{"compound": "Ba1 O8 Sr2 V2", "space_group": "R3m", "method": "PET-MAD-S 1.6 (machine-learned potential)", "remark": "doubtful: the cell and its end members may not have kept one structure", "enthalpy of mixing ΔH_mix from the R3̄m end members Ba₃V₂O₈ and Sr₃V₂O₈ [meV atom⁻¹]": 18.36}